Computed values

Al4PN3, free-standing 2D crystal | RPBE | calculated band gap: 1.6 eV
GeO2 (germanium dioxide), (101)-oriented slab, about 7 Å thick | PBEsol | lattice parameter a: 4.428 Å | unit cell dimension b: 5.284 Å | mean NN distance: 1.785 Å | height difference Δz between the highest and lowest atoms: 6.734 Å
(100) ferroelectric orthorhombic hafnium oxide surface, 10.5 Å film | revPBE | calculated band gap: 4.2 eV; vs expt.: HfO2 (phase not stated): band gap = 6.0 eV (gate oxide)
YNiSb in F-43m, No. 216 | SevenNet-l3i5 (machine-learned potential) | longitudinal wave velocity of the polycrystalline aggregate: 4.613 km/s | transverse acoustic velocity v_T in polycrystalline form: 2.229 km/s | Debye temperature from elastic constants: 268.4 K
β-magnesium chloride in P-3m1, No. 164, neutral Mg vacancy, under +1% of biaxial strain in the (0001) plane, 72-atom cell | rVV10 | mean outward relaxation of the nearest neighbours around the defect: -0.001 Å | largest host-atom relaxation distance: 0.053 Å
1T-HfS2 in P-3m1, sheet, 4 layers | HSE06 | ionisation energy: 6.9 eV
AlInB10As12 in Cm | PBEsol | E_f: 0.1 eV/atom
(101) BaCu2As2 surface in I4/mmm, No. 139, 3.9 Å film | PBEsol | mean NN distance: 2.514 Å | geometric slab thickness excluding atomic radii: 2.893 Å | shortest interatomic distance d_min: 2.338 Å